Calculated properties

Task: estimate the transition-state theory on ωB97M-V//r2SCAN+rVV10 result for the reaction O-H* + Ru(dmbd)(CO)3 → O-Ru(CO)3(dmbd·H)* (Ru(dmbd)(CO)3 = tricarbonyl(2,3-dimethylbutadiene)ruthenium) at a full inhibitor layer of (dimethylamino)trimethylsilane (bound by SiMe3(NMe2) + H* → SiC3H9* + C2H7N; 0.7 per nm²) on methylated amorphous SiO2 with 2.8 Si-CH3/nm² and 1.4 OH/nm² (model of SiOCH) (surface cell area 1.45 nm², p = 10 Pa) (remark: not checked against measurements; an unconfirmed saddle; one patch of a glass that a learned potential made; the slab may have a lower form; with estimated vibrations).
Answer: log10 of the rate constant from the adsorbed state in s⁻¹ at 250 °C -6.5